At the unimolecular rate theory on CCSD(T)//PBE0-D3(BJ) level, gaseous Ni(CH2CHCH2)Cp (at 10 Pa with 100 Pa N2 as the bath gas) (remark: the same calculation in ωB97M-V missed its lab check on main-group rates; the fastest channel needs a change of spin, so may be far slower; a large T1 diagnostic) shows a log10 of an upper bound on the total one-step unimolecular decomposition rate in s⁻¹ at 100 °C of -26.5, a log10 of an upper bound on the total one-step unimolecular decomposition rate in s⁻¹ at 200 °C of -16.8, a log10 of an upper bound on the total one-step unimolecular decomposition rate in s⁻¹ at 300 °C of -10.4, a log10 of an upper bound on the total one-step unimolecular decomposition rate in s⁻¹ at 400 °C of -5.9 and a temperature giving an upper bound of 0.01 s⁻¹ on the total first-order rate constant for one-step unimolecular decomposition of 525 °C.
According to GGA-PBEsol, lanthanum-vacancy-assisted migration of lanthanum-site tin in A-type lanthanum oxide (path: the lowest for long-range travel within one plane, charge -2) (remark: a rival form or path lies close; depends on the cell's size; not checked against measurements) has a lowest eigenvalue of the saddle-point elastic dipole tensor relative to the orientation-averaged ground state (positive for lattice expansion) of 2.4 eV, a ΔP2 (ΔP1 ≤ ΔP2 ≤ ΔP3), principal values of the saddle-point elastic dipole minus the orientation-averaged ground-state dipole, positive = expansive of 11.6 eV and a ΔP_max, largest principal elastic dipole of the transition state after subtracting the orientation-averaged ground-state dipole (positive for dilatation of the crystal) of 18.4 eV.
According to PBEsol on r²SCAN geometries, solute Au atoms in cubic titanium nitride (Fm-3m, No. 225) (Δμi ≤ 0 and vacancy E_f ≥ 0 as the only bounds on the rich limits, no limits from other compounds) (remark: the same calculation in r2SCAN missed its lab check) has a Ti-rich equilibrium activation enthalpy of diffusion via V_N, with its most stable site as the zero of energy of 3.44 eV and a N-rich equilibrium activation enthalpy of diffusion via V_N, with its most stable site as the zero of energy of 9.06 eV.
At the RPBE ΔSCF on r²SCAN+rVV10 geometries level, an F atom (bonded to Mo, and to Al of the surface; F-Mo 2.21 Å, F-surface Al 1.78 Å; one of 2 alike) of intact adsorbed MoF6 on clean NiAl(110) (adsorbed at an areal density of 1.08/nm²) (remark: not checked against measurements; partly dissociated, with a bond stretched by over 18%) shows a F 1s BE shift (after adding the work function of the surface without adsorbates, reference: F attached to Mo in MoF6 vapor) of -3.75 eV.
According to r²SCAN+rVV10, the band of the rock of BH2 bonded to Si (one mode per cell) at the reacting site after the step BH3(g) → BH2* + H* (at an adatom and the nearest rest atom (bare Si and bare Si)) on clean Si(111)-2×2 with adatoms (cell area 1.5 nm²) (remark: not checked against measurements; this method's intensities are noisy on Si and Ge, and weak ones by twofold or more; the product may have lower forms) has an IR intensity per cell with the field normal to the surface of 0.0 km/mol.
At the transition-state theory on rev-vdW-DF2//r²SCAN+rVV10 level, the reaction SiH2Cl2(g) → SiHCl2* + H* (dissociative adsorption) at the two atoms of one dimer (bare Si and bare Si) on clean Si0.5Ge0.5(001) surface with (2×1) periodicity (2.46 nm² surface cell) (remark: r2SCAN+rVV10 missed its lab check on barriers; one random arrangement of the alloy) shows a log₁₀ of the first-order rate constant for reaction from the adsorbed state, in s⁻¹, at 800 °C of 10.7 and a log₁₀ of the first-order rate constant for reaction from the adsorbed state, in s⁻¹, at 1000 °C of 10.9.
According to HISS, V_Si near the interface of a pseudomorphic Si0.5Ge0.5 epilayer on Si(001) (7.7 Å into Si0.5Ge0.5 from interface no. 1, site having 2 Ge and 2 Si atoms as bonding partners) (remark: one site in one model; the same calculation in HSE06 missed its lab check) has a thermodynamic charge-state transition energy (0/-1) from the valence band top of Si0.5Ge0.5 of 0.54 eV and a thermodynamic charge-state transition energy (-1/-2) from the valence band top of Si0.5Ge0.5 of 0.96 eV.
According to r²SCAN ΔSCF, a hydroxyl's O at interstitial H (charge +1) in In-Ga-Zn oxide (amorphous, 2:2:1 metal atomic ratio) (remark: a learned potential made the glass; without the cell's charged background, about 0.2 eV higher per unit of positive charge; some sites include a lasting rearrangement of the glass) has a mean O 1s core-level binding-energy shift over 32 sites (relative to the O mean in the defect-free film) of 1.41 eV, an O 1s core-level shift (CLS) from the mean O 1s BE of the defect-free film, minimum across 32 sites of 0.70 eV, an O 1s binding energy minus its mean over O atoms in the defect-free film, highest of 32 sites of 2.24 eV, a mean O 1s core-level binding-energy shift over the 3 sites bonded to 2 Ga (relative to the O mean in the defect-free film) of 1.57 eV, a site-averaged oxygen 1s core-electron binding energy shift (ΔCEBE) for the 3 sites bonded to 1 gallium and 1 zinc atoms, relative to the oxygen mean in the defect-free film of 1.38 eV and a site-averaged oxygen 1s core-electron binding energy shift (ΔCEBE) for the 3 sites bonded to 2 indium and 1 gallium atoms, relative to the oxygen mean in the defect-free film of 1.88 eV.
At the PBE0-D3(BJ)//ωB97X-D3(BJ) level, the gas-phase dissociative ionization e⁻ + SnCl2(OEt) → SnCl(OEt) + Cl⁺ + 2 e⁻ (remark: not checked against measurements) shows a thermochemical onset at 0 K of 14.87 eV.
At the RPBE-D3//r²SCAN+rVV10 level, Hf(NEtMe)4 adsorbed on amorphous SiO2 with 4.1 F per nm² (not dissociated, surface concentration 0.69E14 cm-2) (remark: not checked against measurements; one small patch, and a learned potential made the glass; the surface is metastable, as it has a lower form) shows a binding energy to the surface (negative if bound) of -1.01 eV.
According to r²SCAN ΔSCF on r²SCAN+rVV10 geometries, a Si atom (in C5H15N2Si; bonded to 2 N and C, and to 2 Mo of the surface) of reacted SiMe2(NMe2)2 (split into C5H15N2Si (on Mo) and CH3 (on Mo)) on adsorbate-free Mo(110) (adsorbed at an areal density of 0.89/nm²) (remark: not checked against measurements; other products may be lower) has a core-level Si 2p3/2 binding-energy shift (relative to Si bonded to 2 N and 2 C in gaseous SiMe2(NMe2)2, after adding the adsorbate-free surface's work function) of -1.00 eV, an initial-state part of the Si 2p3/2 shift (relative to Si bonded to 2 N and 2 C in gaseous SiMe2(NMe2)2, after adding the adsorbate-free surface's work function) of 1.64 eV and a final-state (screening) part of the Si 2p3/2 shift (relative to Si bonded to 2 N and 2 C in gaseous SiMe2(NMe2)2, after adding the adsorbate-free surface's work function) of -2.64 eV.
At the RPBE level, hcp-Ru STGB (10-12)[1-210] with Cu solute (1 solute atom per 0.69 nm²) (remark: only its sign in r2SCAN was checked against measurements) shows a Rice-Wang change in cleavage work per impurity atom (negative when embrittling), impurity left in place on cleavage of -0.32 eV.
At the transition-state theory with Eckart tunneling on PW6B95-D3(BJ)//ωB97X-D3(BJ) level, the gas-phase reaction Al(CH3CH(CH3)O)(CH3)2 + cyclo[OSiH2OSiH2OSiH2OSiH2] → Al(OSiH2OSiH2OSiH2OSiH2OCH(CH3)2)(CH3)2 (second reactant: a molecular model of a siloxane ring of four Si; surface modeled: silica) (remark: not checked against measurements; overstated, as the saddle lies below the reactants) shows a log10 of the high-pressure-limit rate constant (cm³ molecule⁻¹ s⁻¹) at 100 °C of -9.6, a log10 of the high-pressure-limit rate constant (cm³ molecule⁻¹ s⁻¹) at 200 °C of -9.6, a log10 of the high-pressure-limit rate constant (cm³ molecule⁻¹ s⁻¹) at 300 °C of -10.0 and a log10 of the high-pressure-limit rate constant (cm³ molecule⁻¹ s⁻¹) at 400 °C of -10.9.
According to ωB97X-D3(BJ), gaseous CBrI2 (name: bromodiiodomethyl radical) has a C–Br separation of 1.851 angstrom, a C(center)–I(ligand) distance of 2.039 angstrom, a θ(Br–C–I) of 119 degrees and an I-C-I bond angle of 120 degrees.
At the rev-vdW-DF2 level, Al(Me-amd)(CH3)2 adsorbed on Al/Rh-terminated RhAl(110) (Me-amd: N,N'-dimethylacetamidinate) (remark: this method missed its lab check) shows a ΔE_ads (negative for stable adsorption) of -1.67 eV and a formation energy w.r.t. Al(s) + CH4(g) + NH3(g) + H2(g) of 2.92 eV.
According to PBE0-D3(BJ)//ωB97X-D3(BJ), the gas-phase ion-pair formation e⁻ + Ni(C2H4)(CO)2 → Ni(CO)2⁻ + C2H4⁺ + e⁻ (remark: not checked against measurements; the double hybrid and the other functionals disagree) has a thermochemical onset at 0 K of 11.00 eV.
At the r²SCAN+rVV10 level, wurtzite GaN alloyed with Mg at 2.08% of the metal sites and O at 2.08% of the non-metal sites (relaxed lattice parameters and positions (zero stress), one Ga47MgN47O SQS, no configurational averaging) shows a Q_Bader(Ga), mean of 1.67 e, a Q_Bader(Mg), mean of 1.70 e, a Q_Bader(N), mean of -1.68 e and a Q_Bader(O), mean of -1.42 e.
According to r²SCAN + T-matrix and Boltzmann transport, the Sb(In) defect in zinc-blende indium arsenide (q = +2, defect density 1×10²⁰ cm⁻³, RTA at 300 K, without phonon-carrier scattering) (remark: this method missed its lab check on dopants that give free carriers; the defect's scattering is probably a little low; the host's gap nearly or wholly closes in this functional) has a 50% accumulation frequency of the lattice thermal conductivity of 1.0 THz and a phonon mean free path at 50% cumulative thermal conductivity of 430 nm.
At the HSE06 on r²SCAN+rVV10 geometries level, rock salt AlN with Zn on 25% of the cation sites and W on 8.33% of the cation sites (stress-free, one quasi-random Al32Zn12W4N48 cell) (remark: this method missed its lab check) shows a theoretical bandgap (counting any defect levels) of 1.92 eV.
At the LAK ΔSCF on r²SCAN geometries level, an O atom (neighbours Ga at 1.82 Å (which has 4 O), Ga at 1.86 Å (4 O), Zn at 2.03 Å (4 O)) in amorphous In-Ga-Zn oxide (In:Ga:Zn = 1:1:2) (defect-free, quenched sample 5) (remark: not checked against measurements; a learned potential made the glass) shows an O 1s XPS binding energy shift vs. the mean over O atoms in the defect-free film of 0.76 eV.
At the LAK on r²SCAN geometries level, an O atom (bonded to 4 Zn; 2.95 Å from the defect) at an O vacancy holding one H (charge -1; as H on metal; the missing O was bonded to 2 In and 2 Zn; nearest metals In at 1.6 Å, In at 1.9 Å, In at 2.5 Å, Zn at 2.5 Å and Zn at 2.8 Å) in amorphous In-Ga-Zn oxide (In:Ga:Zn = 5:1:6) (remark: such values missed their lab check; a learned potential made the glass; it may ionize in a larger cell; metals trap two of the electrons, and in HSE06 such forms are almost never as stable as charge +1; includes a lasting rearrangement of the glass) shows a C_Q(¹⁷O) of -3.65 MHz.
According to scalar-relativistic CCSD(T), an isolated neutral Mn–Ba atom pair (pair energy minus the sum of the isolated-atom energies, lowest state found) (remark: not checked against measurements; less sure, as one determinant describes the pair poorly) has an energy relative to the separated atoms at R = 1.5 Å of 18.20 eV, an energy relative to the separated atoms at R = 2 Å of 3.075 eV and an energy relative to the separated atoms at R = 2.2 Å of 2.048 eV.
According to rev-vdW-DF2, AlF3/Rh(211) has a d_min(Al–Rh), adsorbate Al to surface Rh of 2.53 angstrom, a d_min(F–Rh), adsorbate F to surface Rh of 2.30 angstrom and a longest Al-F bond length in the adsorbate of 1.73 angstrom.
At the r²SCAN+rVV10 level, a surface O atom (bonded to 2 Hf, and to Hf of the adsorbate; 0.4 Å below the adsorbate-free surface's top heavy atom) beside the adsorbed product of the step N-H* + HfCl4 → N-HfCl3* + HCl on aminated m-HfO2(001) with 3.8 bridging NH2/nm² and 3.8 bridging OH/nm² (adsorbed at an areal density of 0.95/nm²) (remark: the surface is metastable, as it has a lower form; the product may have lower forms) shows an O-Hf bond length (min) of 2.06 angstrom, a largest bond length d(O–Hf) of 2.11 angstrom and a d(O–Hf_ads) of 2.10 angstrom.
According to r²SCAN, calcium-doped tetragonal ZrO2 (space group P42/nmc) with Ca on 3.12% of its cation sites and compensating vacancies on 1.56% of its O sites (in-plane lattice fixed to the polar phase's (001) plane at 0% biaxial strain, most stable orientation of this phase, one Zr31CaO63 special quasirandom structure) (remark: not checked against measurements) has a ⟨ε∞⟩ of 4.98.
According to rev-vdW-DF2, the elementary step SiC_ads → C_ads + Si_ads at the Al-terminated Al3Ti(110) surface has a r(C···Si) of the scissile bond in the transition structure of 2.86 angstrom, an imaginary frequency of the transition state (magnitude, rigid slab) of 103 cm⁻¹, a net charge on the adsorbate at the saddle point (Bader partitioning) of -3.55 e and a zero-point energy contribution to the forward activation barrier of -0.03 eV.
At the RPBE level, tetragonal tantalum trialuminide (I4/mmm, No. 139) (D022 structure, in tension along [001], other stresses relaxed) shows a tensile stress (true) at 15% extension of 24.9 GPa.
According to r²SCAN+rVV10, indium and tantalum co-doped tetragonal-phase ZrO2 (P42/nmc), at 3.12% and 3.12% of cation sites, respectively (relaxed lattice parameters and positions (zero stress), one Zr30InTaO64 SQS, no configurational averaging) (remark: this method missed its lab check; functionals disagree widely) has a mean static dielectric constant at fixed strain of 67.5, a smallest principal component of the clamped static dielectric tensor of 18.7, a middle eigenvalue of the static dielectric tensor at fixed strain of 81.5 and a highest principal static relative permittivity at constant strain of 102.3.
According to r²SCAN, an O atom (bonded to 2 In and 2 Ga; 3.00 Å from the defect) at an O vacancy holding one H (charge +1; as H on metal; the missing O was bonded to 2 In and 2 Ga; nearest metals Ga at 1.8 Å, Ga at 2.0 Å, In at 2.3 Å, In at 2.4 Å and Ga at 3.4 Å) in amorphous In-Ga-Zn oxide (In:Ga:Zn = 4:1:1) (remark: not checked against measurements; a learned potential made the glass; without the cell's charged background, about 0.2 eV higher per unit of positive charge; with the core hole its sign may differ) has a ΔEB(O 1s, initial state) with respect to the pristine-film O average of 0.62 eV and an initial-state O 1s core-level binding energy shift relative to the same atom in the defect-free structure of 0.22 eV.
At the GGA-PBEsol level, cubic magnesium oxide (Fm-3m, No. 225) (under (111)[1-10] shear, all other stress components relaxed) (remark: the same calculation in r2SCAN missed its lab check; in r2SCAN an instability sets in before the peak) shows a τ_ideal (true shear stress, first peak) of 17.9 GPa.
According to r²SCAN, an O atom (neighbours Zn at 1.90 Å (which has 4 O), Zn at 1.96 Å (4 O), In at 2.18 Å (5 O), In at 2.44 Å (6 O); 1.56 Å from the defect) at an O vacancy (charge +2; the missing O was bonded to 3 In and 2 Zn; nearest metals In at 2.0 Å, In at 2.4 Å, Zn at 2.5 Å, Zn at 2.7 Å and In at 2.7 Å) in a-In-Zn-O (cation ratio In:Zn = 1:1) (remark: not checked against measurements; a learned potential made the glass; without the cell's charged background, about 0.2 eV higher per unit of positive charge; with the core hole its sign may differ) has a ΔEB(O 1s, initial state) with respect to the pristine-film O average of 0.25 eV and an initial-state O 1s core-level binding energy shift relative to the same atom in the defect-free structure of 0.46 eV.
At the ωB97M-V/C-PCM//B3LYP-D4 level, Ga–As bond cleavage in Ga(OH)2(H2O)-AsH2 (a cluster model of GaAs) by OH⁻ in aqueous solution (2 additional explicit water molecules, 1 M etchant, hydrolysis) (remark: this method missed its lab check; the metal has fewer neighbors than in many solids, so may react far more easily than its film; the metal may hold too few waters; ωB97M-V's barriers on metals are below measured ones) shows a ΔG‡(25 °C, largest rise from reactants or any earlier minimum) of 87.7 kJ mol⁻¹ and a log10 k (Eyring, per bond, k in s⁻¹, 25 °C, 1 M etchant) of -2.6.